We ran ωB97M-V/SMD//B3LYP-D4 on the attack of water that breaks the Si–Si bond of the SiGe cluster model SiF3-Si(SiH3)(GeH3)2 in the aqueous phase (3 additional explicit water molecules, pure water, associative mechanism) (remark: this method missed its lab check; the change with temperature is unreliable) and found that its Gibbs energy barrier at 80 °C (largest rise from the reactants or any minimum reached first) is 82.3 kJ/mol, its log10 of the Eyring rate per bond in s⁻¹ (80 °C, in pure water) is 0.7, its Gibbs energy barrier at 160 °C (largest rise from the reactants or any minimum reached first) is 95.7 kJ/mol and its log10 of the Eyring rate per bond in s⁻¹ (160 °C, in pure water) is 1.4.
When the scission of the Si-N bond of Si(OH)3-NH2 (a Si3N4 model cluster) by OH⁻ in aqueous solution (6 added explicit waters, c(etchant) = 1 mol/L, along the associative path) is calculated with ωB97M-V/SMD//B3LYP-D4 (remark: this method missed its lab check; the change with temperature is unreliable; ωB97M-V's Si-N barriers are far below those from measured etch rates), the Gibbs energy barrier at 80 °C (largest rise from the reactants or any minimum reached first) is 49.7 kJ/mol and the log10 of the Eyring rate per bond in s⁻¹ (80 °C, 1 mol/L of etchant) is 5.5.
We ran ωB97M-V/SMD//B3LYP-D4 on Si–O bond cleavage in Si(OH)3-OSi(OSiH3)3 (a cluster model of SiO2) by H3PO4 in aqueous solution (3 added explicit waters, c(etchant) = 1 mol/L, along the associative path) (remark: this method missed its lab check; the change with temperature is unreliable) and found that its Gibbs energy barrier at 80 °C (largest rise from the reactants or any minimum reached first) is 76.5 kJ/mol, its log10 of the Eyring rate per bond in s⁻¹ (80 °C, 1 mol/L of etchant) is 1.6, its Gibbs energy barrier at 160 °C (largest rise from the reactants or any minimum reached first) is 94.2 kJ/mol and its log10 of the Eyring rate per bond in s⁻¹ (160 °C, 1 mol/L of etchant) is 1.6.
We ran ωB97M-V/SMD//B3LYP-D4 on the rupture of the Si–O linkage of SiF3-OH by H3PO4 acting together with H3O⁺ in water (associative reaction path, 1 M etchant as a preformed complex, 3 added explicit waters) (remark: this method missed its lab check; the change with temperature is unreliable) and found that its Gibbs energy barrier at 80 °C (largest rise from the reactants or any minimum reached first) is 70.0 kJ/mol, its log10 of the Eyring rate per bond in s⁻¹ (80 °C, 1 mol/L of preassociated etchant) is 2.5, its Gibbs energy barrier at 160 °C (largest rise from the reactants or any minimum reached first) is 87.1 kJ/mol and its log10 of the Eyring rate per bond in s⁻¹ (160 °C, 1 mol/L of preassociated etchant) is 2.5.